[HSE06, on the structure from r2SCAN+U] NaCo2(SeO4)2(OH)·H2O (space group Cm, monoclinic): high-frequency dielectric constant = 2.93
[r²SCAN] CdZn3O4 (space group P3m1, trigonal): a-axis lattice thermal conductivity at 300 K (r2SCAN, phonon BTE) = 15.33 W/(m K), lattice thermal conductivity along the b axis at 300 K (BTE, r2SCAN) = 15.33 W/(m K), c-axis phonon thermal conductivity κph at T = 300 K (Boltzmann transport equation, r²SCAN meta-GGA) = 7.17 W/(m K), κ-weighted median phonon MFP (r2SCAN, BTE, 300 K) = 29.8 nm, direction-averaged phonon thermal conductivity of the isotopically pure crystal at 300 K from the Boltzmann transport equation with r2SCAN = 13.37 W/(m K), 4ph scattering rate Γ_4ph normalised by the total rate for heat-carrying modes at 300 K (BTE with r2SCAN force constants) = 16.0 %
[r2SCAN+rVV10, with independent particles] La3ZnO (space group Imma): optical constant k of the film at 193 nm = 1.40, film n at 193 nm = 1.08
[a model fitted to full electron-phonon transport (PBEsol, on bands fitted to HSE06's)] MoSe2 (space group R3m, rhombohedral): maximum p-type power factor (direction-averaged, from a model fitted to full matrix elements) = 21 μW/(cm K²)